DFT results

Formula	Space group	Functional	ΔH_f [eV atom⁻¹]
ZnSc2In	Pmmm	MACE-MPA-0 (machine-learned potential)	-0.42